LDA predicts that orthorhombic NaBiHf2O6 [Imm2] has an average electronic part of the relative permittivity of 5.301 and a directionally averaged long-wavelength refractive index of 2.302.
r²SCAN+SOC predicts that tetragonal LaMo2Sn2C [P4/mmm] has a density of electronic states g(E) within roughly 0.2 eV on either side of the Fermi level of 0.565 states/eV per atom.
PET-MAD-S 1.6 (machine-learned potential) predicts that orthorhombic Fr2Na6Te3Se [Fmm2] has a V/N of 38.0 Å³ per atom.
PBEsol predicts that tetragonal Y3Ag2Al [P4/mmm] has an elastic constant C33 of 101.2 GPa, an elastic constant C44 of 42.90 GPa, a Drude ħω_p (rms average over x, y and z) of 3.169 eV, a basal-plane Drude plasma energy ħω_p of 3.466 eV, a Drude plasma frequency for light polarized along c of 2.470 eV and a direction-averaged resistivity scaling figure of merit (ρ0λ) of 21.94 10⁻¹⁶ Ω m².